## Br-passivated Si(001)-(2×1), reaction H2(g) + Br* → H* + HBr(g) (exchange with a surface group; the two bonds swap partners) at a surface Si atom, cell cross-section 2.36 nm² parallel to the surface
transition-state theory on RPBE//r2SCAN+rVV10 results
remark: not checked against measurements
log10 of the number of barrier crossings per second per free site from the gas at 1 Torr, 400 °C: -14.1
log10 of the number of barrier crossings per second per free site from the gas at 1 Torr, 600 °C: -9.9
log10 of the number of barrier crossings per second per free site from the gas at 1 Torr, 800 °C: -7.3
log10 of the number of barrier crossings per second per free site from the gas at 1 Torr, 1000 °C: -5.5

## amorphous SiO2 with 1.4 × 10¹⁴ free OH groups/cm², etch step (*O)3SiF + HCl(g) → (*O)2SiClF + *OH (HCl breaking the Si-O back bond), fourfold-coordinated Si, initially 1.58 Å from F and 1.63/1.63/1.65 Å from its O neighbors, 1.65 Å bond dissociates, 1.45 nm² simulation cell
transition-state theory on rev-vdW-DF2//r2SCAN+rVV10 results
remark: r2SCAN+rVV10 missed its lab check on barriers; one patch of a glass that a learned potential made; one site of one small amorphous model; other bonds change too; the surface is metastable, as it has a lower form
decadic logarithm of the barrier-crossing frequency per vacant site in s⁻¹ from the gas at 1 Torr and 25 °C: -13.7
decadic logarithm of the barrier-crossing frequency per vacant site in s⁻¹ from the gas at 1 Torr and 250 °C: -6.9
decadic logarithm of the barrier-crossing frequency per vacant site in s⁻¹ from the gas at 1 Torr and 600 °C: -3.2
base-10 logarithm of the first-order rate constant in s⁻¹ for reaction of the adsorbed reactant at 25 °C: -10.7
base-10 logarithm of the first-order rate constant in s⁻¹ for reaction of the adsorbed reactant at 250 °C: -0.9
base-10 logarithm of the first-order rate constant in s⁻¹ for reaction of the adsorbed reactant at 600 °C: 4.3